DFT results

Within rev-vdW-DF2//r2SCAN+rVV10, the reaction HF(g) → F(surface) + 1/2 H2(g) on initially bare CoSi2(111), ending in a Si-Co-Si trilayer, after adsorbing 12.8 F per nm² (A = 1.10 nm² per surface cell) (remark: not checked against measurements; a rebuilt layer, which a real surface needn't reach) is found to have a mean reaction energy (from zero up to this coverage) of -1.30 eV.

The reaction Hf* + 4 F* + 2 Al(CH3)3(g) → Hf vacancy + HfF2(CH3)2(g) + 2 AlF(CH3)2(g) at a top Hf atom (originally bonded to 6 F) on HfF4 (100) surface (A = 1.52 nm² per surface cell) was studied in rev-vdW-DF2//r2SCAN+rVV10 (remark: r2SCAN+rVV10 missed its lab check on which materials etch), where its overall reaction energy per atom removed equals 3.06 eV.

the (100) surface of anatase (I41/amd) TiO2 (bare, lowest termination found) was studied in r2SCAN+rVV10 (remark: not checked against measurements), where its surface energy equals 0.98 J/m².

An O atom (neighbours Ga at 2.05 Å (which has 6 O), In at 2.11 Å (6 O), In at 2.15 Å (3 O), In at 2.25 Å (5 O); 2.14 Å from the defect) at an O vacancy (charge 0; the missing O was bonded to 3 In and 1 Ga; nearest metals In at 1.7 Å, In at 2.2 Å, Ga at 2.2 Å, In at 2.3 Å and Ga at 3.5 Å) in amorphous InGaZnO4 (1 eV broadening, energy scale calibrated to ZnO's measured peak) was studied in LAK with a full core hole on r2SCAN geometries (remark: not checked against measurements; a learned potential made the glass; it may ionize in a larger cell), where its peak cross-section of the O K-edge absorption (1st of 4 peaks) equals 1.02 Mb, its peak cross-section of the O K-edge absorption (2nd of 4 peaks) equals 0.58 Mb, its peak cross-section of the O K-edge absorption (3rd of 4 peaks) equals 0.57 Mb and its peak cross-section of the O K-edge absorption (4th of 4 peaks) equals 0.39 Mb.

the H2O2-induced oxidation in water of the Ga–As linkage in a Ga(OH)2(H2O)–AsH2 cluster representing GaAs (no extra waters treated explicitly, 1 molar etchant, oxidation in multiple steps) was studied in DLPNO-CCSD(T)/CBS//B3LYP-D4 plus ωB97M-V/SMD solvation (remark: this method missed its lab check; B3LYP-D4 and ωB97M-V disagree, so the saddle may be misplaced; the metal has fewer neighbors than in many solids, so may react far more easily than its film; the metal may hold too few waters; ωB97M-V's barriers on metals are below measured ones), where its Gibbs energy barrier at 25 °C (largest rise from the reactants or any minimum reached first) equals 121.2 kJ/mol and its log10 of the Eyring rate per bond in s⁻¹ (25 °C, 1 mol/L of etchant) equals -8.4.

Pca2₁ ZrO2 with 18.8% Sc on cation sites, compensated by vacancies on 4.69% of O sites (cell relaxed to zero stress, single Zr26Sc6O61 SQS, all units switched together through Pbcm, oxygen penetrating the cation planes) was studied in r2SCAN+rVV10 (remark: this method missed its lab check; a more distorted form of the stress-free polar phase is lower; real films switch at far lower fields), where its intrinsic coercive field from the path's steepest slope (forward) equals 15.7 MV/cm and its intrinsic coercive field from the path's steepest slope (backward) equals 15.8 MV/cm.

The bound F–vacancy pair, with the vacancy on the Al site, in Nb-Al compound NbAl3 in I4/mmm (lowest-energy Al site, F coordinated by 1 Al and 2 Nb) was studied in r2SCAN+rVV10 on rescaled r2SCAN geometries (remark: not checked against measurements), where its binding energy of interstitial F to the vacancy (positive if they attract, without zero-point energy) equals 1.55 eV and its binding energy of interstitial F to the vacancy (positive if they attract, with zero-point energy from r2SCAN) equals 1.56 eV.

Within r2SCAN on r2SCAN+rVV10 geometries, reacted XeF2 (split into Xe (with no bond to the surface) and 2 × F (on Si)) on Si(100)-(2×1), with one F on each dimer atom (coverage 0.85 per nm²) (remark: other products may be lower) is found to have a shift of the vacuum level by the adsorbate (relative to the adsorbate-free surface) of -0.03 eV.

carbon-doped silicon (Fd-3m) with a substitutional dopant concentration of 9.2×10²⁰ cm⁻³ (1.85 at.%) (neutral dopants arranged periodically, fixed undoped r2SCAN cell, without spin-orbit interaction) was studied in TASK on r2SCAN geometries (remark: not checked against measurements), where its shift of the valence band edge on doping (aligned at the host's cores) equals 0.004 eV, its spectral weight kept by the valence band edge equals 97 %, its share of the valence band edge on C equals 1.4 %, its shift of the conduction band edge on doping (aligned at the host's cores) equals -0.017 eV, its spectral weight kept by the conduction band edge equals 87 % and its share of the conduction band edge on C equals 4.4 %.

Within optB88-vdW//r2SCAN+rVV10, the reaction [C5H14NSi]* + Hf(OiPr)4 → OiPr* + [C5H14NSi]Hf(OiPr)3* (Hf(OiPr)4 = tetraisopropoxohafnium) at a full inhibitor layer of (dimethylamino)trimethylsilane (bound by SiMe3(NMe2) → SiC5H14N* + ½ H2; 1.9 per nm²) on bare ruthenium(0001) (slab cell with a surface area of 1.57 nm²) (remark: not checked against measurements) is found to have a reaction energy (from the separated reactants to the adsorbed products) of 0.09 eV.

Within ωB97M-V/SMD//B3LYP-D4, the reaction in which the F⁻ anion, accompanied by the NH4⁺ cation, splits the Si–C bond of Si(OSiH3)3–CH3 (a cluster model of a low-dielectric-constant organosilicate) in water (microsolvated by 3 additional H2O, c(preassociated etchant) = 1 mol/L, direct path without an adduct) (remark: this method missed its lab check) is found to have an electronic energy of the reactant complex relative to the separated reactants of -34.4 kJ/mol, an electronic energy of the transition state relative to the separated reactants (Si-F forms, Si-C breaks and H transfer) of 142.5 kJ/mol and an electronic energy of the product complex relative to the separated reactants of -133.4 kJ/mol.

The reaction Hf(NMe2)4 → Hf(NMe2)3* + NMe2* (Hf(NMe2)4 = tetrakis(dimethylamido)hafnium) on amorphous WO3 with 4.1 OH/nm² (model of the native oxide on W) (supercell area 1.46 nm², p_gas = 10 Pa) was studied in transition-state theory on optB88-vdW//r2SCAN+rVV10 (remark: r2SCAN+rVV10 missed its lab check on sticking probabilities; a lower path may exist; one patch of a glass that a learned potential made; with estimated vibrations), where its log10 of the rate constant of the reaction from the adsorbed state in s⁻¹ (250 °C) equals 7.6.

HfMo2 in Fd-3m (r2SCAN structure) was studied in LAK + Boltzmann transport with a constant mean free path (remark: the same calculation in r2SCAN missed its lab check), where its ordinary weak-field Hall coefficient at 295 K (negative if electron-like) equals -0.072 ×10⁻¹⁰ m³/C.

CH3CCH3_ads → CH3CCH2_ads + H_ads on silicon-terminated tetragonal WSi2(112) was studied in rev-vdW-DF2 (remark: this method missed its lab check), where its activation barrier from the adsorbed reactant equals 0.84 eV.

Within rev-vdW-DF2, HCOOH* → COOH* + H* on Rh(111) precovered with 9.9 CO/nm² (lateral cell area: 1.01 nm²) (remark: not checked against measurements) is found to have a reaction energy (each species adsorbed separately) of 0.41 eV.

(Y_Zr, V_O) defect pair at the 180° domain wall parallel to (100) in the polar orthorhombic Pca2₁ phase of ZrO2 (defect complex of charge +1 at (0, 0, 0) and (0.25, -0.25, 0.25) in the paraelectric parent cell, 3-coordinated O site, one per 51 Å² of wall, tetragonal pattern unreversed, polar layers unshifted, oxygen staying within its cation tetrahedron as the wall advances) was studied in LDA on r2SCAN+rVV10 geometries (remark: not checked against measurements; depends on the cell's width), where its barrier for the same area of wall without the defect equals 0.186 eV.

Within HSE06 hybrid DFT, a vacancy of O next to a vacancy of O in MgO in Fm-3m (charge +1, spin 1/2, about D2h symmetry, nucleus: Mg with 5 O at 2.03 to 2.10 Å, with the most spin, mean of 4 alike) (remark: the isotropic part lacks core polarization) is found to have a principal ²⁵Mg hyperfine value (smallest in size) of -9.55 MHz, a principal ²⁵Mg hyperfine value (middle in size) of -9.56 MHz and a principal ²⁵Mg hyperfine value (largest in size) of -13.2 MHz.

the aqueous cleavage of the Si-C bond of Si(OH)3-CH2SiH3 (a cluster model of SiC or SiCO) by acid hydrolysis with H3O⁺ (3 further explicit waters, etchant at 1 mol/L, dissociative path) was studied in LC-ωPBE-D3(BJ)/SMD//B3LYP-D4 (remark: this method missed its lab check; probably too high, as the hydronium must stay beside the bond), where its Gibbs energy barrier at 25 °C (largest rise from the reactants or any minimum reached first) equals 165.8 kJ/mol and its log10 of the Eyring rate per bond in s⁻¹ (25 °C, 1 mol/L of etchant) equals -16.3.

Within RPA@PBEsol//r2SCAN+rVV10, EtOH adsorbed on hydroxylated monoclinic HfO2(-111), with 2.3 terminal OH, 2.3 bridging OH and 2.3 H2O per nm² (coverage 0.76 × 10¹⁴ cm⁻², molecular state) (remark: not checked against measurements) is found to have an adsorption energy (negative if bound) of -1.08 eV.

Within r2SCAN+rVV10, the etch step *NbCl3 + *Cl → NbCl4(g) (the Nb is an adatom, and takes Cl from the terrace) on Nb(110) with its terrace covered by 0.8 Cl per nm² (A = 1.23 nm² per surface cell) is found to have a zero-point correction to the activation barrier of -0.01 eV.

Within LC-ωPBE-D3(BJ)/SMD//B3LYP-D4, the solution-phase reaction SiF2(NHSiH3)2 + H3PO4 → SiH3(NH2) + SiF2(NHSiH3)(OP(O)(OH)2) with water as the solvent (1 M in pure H2O, no dissociation, no explicit solvent waters) (remark: checked against only a few measurements) is found to have a Gibbs energy of reaction at 25 °C of -15.2 kJ/mol.

Within RPBE, isolated Ru_ad on Cu(111) with a 1/4 ML I adlayer (remark: not checked against measurements; the adatom is metastable, as it's lower once it enters or rearranges the surface; functionals disagree on its spin; the added element's arrangement is assumed) is found to have a hopping diffusion barrier in the easiest direction of 0.101 eV.

Within harmonic transition-state theory on optB88-vdW//rev-vdW-DF2, the conversion of TiCl4* and H* to TiCl3* and HCl* on the Si-terminated (210) facet of TiSi (unit cell with b < c < a) (remark: the same calculation in rev-vdW-DF2 missed its lab check on barriers) is found to have a log10 of the forward rate constant in s⁻¹ (200 °C, per site at unit coverages) of -2.0, a log10 of the forward rate constant in s⁻¹ (300 °C, per site at unit coverages) of 0.7, a log10 of the forward rate constant in s⁻¹ (400 °C, per site at unit coverages) of 2.6 and a log10 of the backward rate constant in s⁻¹ (300 °C, per site at unit coverages) of 9.3.

Interstitial F in zinc-blende SiGe in F-43m (an ordered alloy, charge 0, spin 1/2, about Cs symmetry, nucleus: Si with 4 Ge at 2.38 to 2.40 Å, 5.51 Å from the atom with the most spin, mean of 2 alike) was studied in HSE06 hybrid DFT (remark: this charge is never the stable one; the isotropic part lacks core polarization), where its principal ²⁹Si hyperfine value (smallest in size) equals -30.3 MHz, its principal ²⁹Si hyperfine value (middle in size) equals -30.5 MHz and its principal ²⁹Si hyperfine value (largest in size) equals -37.6 MHz.